formula	symmetry	system	functional	remark	result
MgNiPt₂O₆	R3	-	r2SCAN+U	-	shear modulus 76 GPa; Young's modulus 202 GPa
Zn₂SnAs₂I₂	P4̄m2	-	r2SCAN+rVV10	-	formation energy -0.43 eV per atom
Ag2BeSiTe4	I-4	temperature: 600, bands: hse06, carriers: electrons, doping: 19	AMSET without the carriers' screening of phonons (r2SCAN's bands fitted to HSE06's, with spin-orbit coupling)	-	Seebeck coefficient with 10¹⁹ electrons per cm³ at 600 K by AMSET -323 μV/K
FeSi-type PdGa	-	-	DFT-r2SCAN	-	magnetic moment 0.00 μB per atom
PtHfO₄	P2/c	-	DFT-r2SCAN	-	shear modulus 84 GPa; Young's modulus 223 GPa
In₄BiTe₂	I4₁/amd	(103) surface	r2SCAN+rVV10	-	surface energy 0.36 J/m²
YWN₃	Pna2₁	-	r2SCANh	-	static dielectric constant 47.5
LiTi₄N₄	I4/mmm	spin-orbit: if heavy	DFT-r2SCAN	-	phonon-limited resistivity at 300 K along the best direction in r2SCAN, with any correction for spin-orbit coupling 22.99 μΩ cm; ratio of the highest to the lowest resistivity by direction in r2SCAN, with any correction for spin-orbit coupling 2.82; phonon-limited resistivity at 77 K by Ziman's formula in r2SCAN, with any correction for spin-orbit coupling 1.75 μΩ cm; rise of the phonon-limited resistivity with temperature at 300 K in r2SCAN, with any correction for spin-orbit coupling 0.462 % per K; Drude lifetime of the electrons at 300 K in r2SCAN, with any correction for spin-orbit coupling 5.8 fs; plasma energy in r2SCAN, with any correction for spin-orbit coupling 5.35 eV
NaCo₂As₂	I4/mmm	-	DFT-r2SCAN	-	formation energy -0.31 eV per atom
Ti3Sn	Cmcm	-	DFT-r2SCAN	-	magnetic moment 0.00 μB per atom
HfTeS	P2/m	temperature: 600	Boltzmann equation in PET-MAD, on a structure that the potential relaxed and DFT didn't	without scattering by electrons; metallic, and in good metals electrons carry most of the heat; the lattice part leaves out scattering by electrons, so may be too high	lattice thermal conductivity along b at 600 K by the Boltzmann equation in a learned potential 3.37 W/(m K); lattice thermal conductivity along c at 600 K by the Boltzmann equation in a learned potential 2.29 W/(m K)
Sc₂GaSi	Amm2	-	DFT-r2SCAN	-	bulk modulus 95 GPa